Stillinger-Weber (force field) run on Mo3SeS5, two-dimensional structure (remark: doubtful: the cell and its end members may not have kept one structure) finished: energy of mixing from MoS2 and MoSe2 as such sheets = 5.736 meV/atom